First-principles data

MS2 gives a sheet of GaSBr (Pmmn) (1 layer) a conduction band minimum below the vacuum level of 4.83 eV.

HSE06@PBE gives an isolated sheet of rhombohedral Ga2SeS (R3m) (number of layers: 3) (remark: doubtful) a conduction band minimum below the vacuum level of 3.43 eV.

HSE06 hybrid DFT predicts that the (11-20) surface plane of trigonal SnGe2Se3 (P3m1) (d_slab = 4.0 Å) has a conduction band minimum below the vacuum level of 3.62 eV.

DFT (PBEsol) predicts that the (110) surface plane of cubic ZrSiO4 (F-43m) (d_slab = 11.7 Å) has a conduction band minimum below the vacuum level of 4.33 eV.